Calculated properties

Formula & Case & Theory & Remark & Result \\
\hline
AlH$_3$I adsorbed on the (110) facet of Al$_3$Ti with Al as the terminating layer & - & rev-vdW-DF2 & some starts fell apart, so it may be short-lived & net adsorbate charge (Bader partitioning of the electron density) -1.77 e; adsorption-induced work function change at a coverage of one adsorbate per 1.4 nm² 0.19 eV; harmonic ν$_{max}$ of the adsorbate 1298 1/cm \\
CCHC/Ru(10$\bar{1}$1) & - & rev-vdW-DF2 & - & net adsorbate charge (Bader partitioning of the electron density) -1.17 e; adsorption-induced work function change at a coverage of one adsorbate per 0.93 nm² -0.28 eV; harmonic ν$_{max}$ of the adsorbate 3012 1/cm \\
(2,4-dimethylpentadienyl)(ethylcyclopentadienyl)ruthenium adsorbed on bare θ-TaN(0001), ending in Ta & coverage 1.12 per nm², intact & r2SCAN+rVV10 & the program warned about an electronic state; partly dissociated, with a bond stretched by over 18%; the surface is metastable, as it has a lower form; at best metastable, as a reacted form is lower in r2SCAN+rVV10 & Bader net charge on the adsorbed molecule or its fragments -2.69 e; adsorption-induced work function change -2.14 eV \\
EtCOOH adsorbed on Si(100)-(2×1), with one OH and one H on each dimer, and every OH on the same side of the row & coverage 0.85 per nm², intact & r2SCAN+rVV10 & at best metastable, as a reacted form is lower in r2SCAN+rVV10 & Bader net charge on the adsorbed molecule or its fragments -0.02 e; adsorption-induced vacuum level shift -0.14 eV \\
Al(NMe2)3 adsorbed on hydroxylated monoclinic HfO2(-111), with 2.3 terminal OH and 2.3 bridging OH per nm² & coverage 0.76 per nm², intact & r2SCAN+rVV10 & - & Bader net charge on the adsorbed molecule or its fragments 0.20 e; adsorption-induced vacuum level shift 0.00 eV \\
NH2 adsorbed on bare anatase TiO2(101) & coverage 0.86 per nm², intact & r2SCAN+rVV10 & - & Bader net charge on the adsorbed molecule or its fragments 0.05 e; adsorption-induced vacuum level shift -0.73 eV; absolute value of the Hirshfeld magnetic moment on the adsorbate 0.92 μB \\
BuOH adsorbed on TiN(111), with a full layer of NH in the places of the next N & coverage 1.08 per nm², intact & r2SCAN+rVV10 & an idealized termination & Bader net charge on the adsorbed molecule or its fragments -0.03 e; adsorption-induced work function change 0.21 eV \\
Al(C2H5)F adsorbed on Al/Rh-terminated RhAl(110) & - & rev-vdW-DF2 & - & net adsorbate charge (Bader partitioning of the electron density) 0.36 e; adsorption-induced work function change at a coverage of one adsorbate per 1.01 nm² -0.14 eV; harmonic ν$_{max}$ of the adsorbate 2975 1/cm \\
N(CH3)2 adsorbed on Si-terminated tetragonal MoSi2(112) precovered with 1.6 N(CH3)2 per nm² & 1.24 nm² cell & rev-vdW-DF2 & - & net adsorbate charge (Bader partitioning of the electron density) -0.73 e; work function change upon adsorption, ΔΦ -0.11 eV; harmonic ν$_{max}$ of the adsorbate 2999 1/cm \\
MoO$_2$Cl$_2$ on Mo(321) with 7.2 preadsorbed CH$_3$ per nm² & 1.11 nm² cell & rev-vdW-DF2 & the layer rearranges into a higher form than its reference, and a lower one may exist; the search may have missed a lower arrangement of the layer & net adsorbate charge (Bader partitioning of the electron density) -2.18 e; work function change upon adsorption, ΔΦ 0.41 eV; harmonic ν$_{max}$ of the adsorbate 541 1/cm \\
HfCp2Me2 adsorbed on β-Si3N4(0001) with 6.0 NH2 and 6.0 NH per nm² & coverage 0.67 per nm², intact & r2SCAN+rVV10 & - & Bader net charge on the adsorbed molecule or its fragments -0.01 e; adsorption-induced vacuum level shift 0.22 eV \\
CoCp(CO)2 adsorbed on α-cristobalite SiO2(101) with 2.4 OSiMe3 and 2.4 OH per nm² & coverage 0.61 per nm², intact & r2SCAN+rVV10 & one of several forms of this termination & Bader net charge on the adsorbed molecule or its fragments 0.02 e; adsorption-induced vacuum level shift -0.35 eV \\
ZrCl$_4$/AlN(10$\bar{1}$0) adsorption system with a bare substrate & coverage 1.08 per nm², intact & r2SCAN+rVV10 & - & Bader net charge on the adsorbed molecule or its fragments -0.78 e; adsorption-induced vacuum level shift 0.26 eV \\
CH3N(C)CH2 adsorbed on Co(0001) & - & rev-vdW-DF2 & - & net adsorbate charge (Bader partitioning of the electron density) -0.58 e; adsorption-induced work function change at a coverage of one adsorbate per 0.85 nm² -0.98 eV; harmonic ν$_{max}$ of the adsorbate 3039 1/cm \\
AlHMe2 adsorbed on a free monolayer of MoS2 & coverage 0.72 per nm², intact & r2SCAN+rVV10 & - & Bader net charge on the adsorbed molecule or its fragments 0.05 e; adsorption-induced vacuum level shift 0.24 eV \\
Al(CH3)2 adsorbed on Al-terminated θ-CuAl2(001) precovered with 10.9 N per nm² & 1.46 nm² cell & rev-vdW-DF2 & the surface itself rearranges; may include a further rebuilding of the surface & net adsorbate charge (Bader partitioning of the electron density) 0.81 e; work function change upon adsorption, ΔΦ 0.13 eV; harmonic ν$_{max}$ of the adsorbate 3018 1/cm \\
Al/Ir-terminated IrAl(110) with adsorbed Al(CH$_2$CHCH$_2$)I & - & rev-vdW-DF2 & - & net adsorbate charge (Bader partitioning of the electron density) 0.50 e; adsorption-induced work function change at a coverage of one adsorbate per 1.02 nm² -0.10 eV; harmonic ν$_{max}$ of the adsorbate 3070 1/cm \\
SiMeCl3 adsorbed on amorphous Al2O3 with 7.2 OH per nm² & coverage 0.90 per nm², intact & r2SCAN+rVV10 & one small patch, and a learned potential made the glass; the surface is metastable, as it has a lower form; at best metastable, as a reacted form is lower in r2SCAN+rVV10; a bond of the surface opens & Bader net charge on the adsorbed molecule or its fragments 0.00 e; adsorption-induced vacuum level shift 0.46 eV \\
CH$_2$CHC(O)CHCHC/Rh(211) & - & rev-vdW-DF2 & - & net adsorbate charge (Bader partitioning of the electron density) -0.85 e; adsorption-induced work function change at a coverage of one adsorbate per 1.07 nm² -0.66 eV; harmonic ν$_{max}$ of the adsorbate 3052 1/cm \\
Al/Ni-terminated NiAl(110) with adsorbed CH$_3$C(C)CH$_3$ & - & rev-vdW-DF2 & - & net adsorbate charge (Bader partitioning of the electron density) -1.00 e; adsorption-induced work function change at a coverage of one adsorbate per 0.94 nm² -0.76 eV; harmonic ν$_{max}$ of the adsorbate 3019 1/cm \\
CH$_3$N(CH)NH$_2$/W(110) & - & rev-vdW-DF2 & - & net adsorbate charge (Bader partitioning of the electron density) -0.74 e; adsorption-induced work function change at a coverage of one adsorbate per 1.14 nm² -1.18 eV; harmonic ν$_{max}$ of the adsorbate 3352 1/cm \\
MgCp2 adsorbed on bare CoSi2(111), ending in a Si-Co-Si trilayer & coverage 0.91 per nm², intact & r2SCAN+rVV10 & partly dissociated, with a bond stretched by over 18% & Bader net charge on the adsorbed molecule or its fragments 0.12 e; adsorption-induced work function change -1.57 eV \\
Hf(NEtMe)4 adsorbed on bare Pt(111) & coverage 0.60 per nm², intact & r2SCAN+rVV10 & - & Bader net charge on the adsorbed molecule or its fragments 0.73 e; adsorption-induced work function change -1.49 eV \\
H$_2$S adsorbed on fluorinated bixbyite In$_2$O$_3$(111) with 3.4 bridging F per nm² & coverage 0.56 per nm², intact & r2SCAN+rVV10 & at best metastable, as a reacted form is lower in r2SCAN+rVV10 & Bader net charge on the adsorbed molecule or its fragments 0.12 e; adsorption-induced vacuum level shift -0.23 eV \\
Ru(acac)2(CO) adsorbed on Ru/Si-terminated CsCl-type RuSi(110) & acac: acetylacetonate & rev-vdW-DF2 & - & net adsorbate charge (Bader partitioning of the electron density) -0.44 e; adsorption-induced work function change at a coverage of one adsorbate per 1.7 nm² -1.00 eV; harmonic ν$_{max}$ of the adsorbate 3111 1/cm \\
acetic acid adsorbed on hydroxylated wurtzite ZnO(0001), with 5.6 bridging OH per nm² & coverage 0.92 per nm², intact & r2SCAN+rVV10 & the slab has an unscreened polarization field; at best metastable, as a reacted form is lower in r2SCAN+rVV10; a bond of the surface opens & Bader net charge on the adsorbed molecule or its fragments -0.18 e; adsorption-induced vacuum level shift 0.99 eV \\
iPrOH adsorbed on bare RuAl(110) & coverage 1.00 per nm², intact & r2SCAN+rVV10 & - & Bader net charge on the adsorbed molecule or its fragments 0.02 e; adsorption-induced work function change -1.04 eV \\
atomic Si adsorbed on Al-terminated Al3Ta(110) & - & rev-vdW-DF2 & - & net adsorbate charge (Bader partitioning of the electron density) -1.19 e; adsorption-induced work function change at a coverage of one adsorbate per 1.4 nm² 0.05 eV; harmonic ν$_{max}$ of the adsorbate 265 1/cm \\
SiHOH adsorbed on the (110) facet of Mo$_5$Si$_3$ with Si as the terminating layer & - & rev-vdW-DF2 & - & net adsorbate charge (Bader partitioning of the electron density) -0.02 e; adsorption-induced work function change at a coverage of one adsorbate per 1.01 nm² 0.27 eV; harmonic ν$_{max}$ of the adsorbate 3679 1/cm \\
NbH3Cp adsorbed on Si-terminated NbSi2(10-12) & - & rev-vdW-DF2 & the surface itself rearranges & net adsorbate charge (Bader partitioning of the electron density) -0.40 e; adsorption-induced work function change at a coverage of one adsorbate per 1.53 nm² -0.69 eV; harmonic ν$_{max}$ of the adsorbate 3159 1/cm \\
BCl$_3$ adsorbed on fluorinated bixbyite Y$_2$O$_3$(111) with 3.1 bridging F per nm² & coverage 0.52 per nm², intact & r2SCAN+rVV10 & - & Bader net charge on the adsorbed molecule or its fragments -0.02 e; adsorption-induced vacuum level shift 0.57 eV \\
1,2,4-triazole adsorbed on bare Cu2O(111) & coverage 0.81 per nm², intact & r2SCAN+rVV10 & - & Bader net charge on the adsorbed molecule or its fragments 0.08 e; adsorption-induced vacuum level shift -0.30 eV \\